La2TbAg (space group P4/mmm, No. 123) / MACE-MPA-0 (machine-learned potential) / VRH shear modulus G: 15.10 GPa / Young's modulus (Voigt–Reuss–Hill average): 39.81 GPa / ΔE (vs. I4/mmm phase): 30.19 meV/atom / isotropic Poisson ratio (VRH): 0.318 / polycrystalline longitudinal sound velocity: 2.814 km s⁻¹ / vt (polycrystal): 1.453 km s⁻¹
ordered Sr2CaSn0.5Ge0.5S4 (space group C2/m, No. 12) / PET-OMat-S (machine-learned potential) / atomic volume: 25.6 Å³ per atom
C7H3ClN2O2 (space group P-1), at 1.5 GPa / TASK / theoretical direct band gap: 3.184 eV
MnPtNi2N (space group P4/mmm, No. 123), spins up-up-down / HSE / magnetization M: 0.52 μ_B/atom
BaEr2NiO5 (space group Immm, No. 71) / GGA-PBEsol / enthalpy of formation: -2.66 eV atom⁻¹
Sr2RuPt3Si4 (space group P-4m2) / r2SCAN+rVV10 / atomic volume: 17.9 Å³ per atom
NaCl-type HgS / rev-vdW-DF2 / enthalpy of formation: -0.11 eV atom⁻¹; vs expt.: HgS (P3121): formation enthalpy -58.16 kJ/mol (298 K, red form)
In2TeO6 (space group Cmce) / MACE-MPA-0+D3(BJ) (machine-learned potential) / enthalpy of formation: -1.43 eV atom⁻¹